{"formula": "CH₂ on the (111) surface of iridium precovered with 7.8 CH₃ species per nm²", "case": "in-plane cell area 1.03 nm²", "xc": "RPBE//rev-vdW-DF2", "remark": "the same calculation in rev-vdW-DF2 missed its lab check on clean surfaces; the layer rearranges into a higher form than its reference, and a lower one may exist; an adsorbed state may be short-lived", "formation energy (against CH4(g) and H2(g)) [eV]": 2.44, "change in adsorption energy from the clean surface (positive if weaker) [eV]": 1.32}